Simulation summary

At the DFT-LDA level, AlZrSc<sub>2</sub>N [P4/mmm] shows an average DOS within approximately ±0.2 eV of the Fermi level of 0.472 states/eV per atom.
At the HSE level, CuNb [P4/mmm] (at the lattice parameters of NbPt) shows an average DOS within approximately ±0.2 eV of the Fermi level of 0.816 states/eV per atom and an average Fermi velocity of 5.273 10⁵ m/s.
According to PBEsol+SOC, MnAgCuSiTe<sub>4</sub> [I-4] has an average DOS within approximately ±0.2 eV of the Fermi level of 0.068 states/eV per atom, a largest local magnetic moment (spin contribution) of 4.211 μB and a max. abs. orbital moment on a single atom of 0.041 μB.
At the r²SCAN level, CoZn3 [I4/mmm] (on the lattice of CoPt3) shows an average DOS within approximately ±0.2 eV of the Fermi level of 0.354 states/eV per atom, an average Fermi velocity of 5.895 10⁵ m/s, a spin polarization near the Fermi level of -37.46 % and a largest local magnetic moment (spin contribution) of 1.671 μB.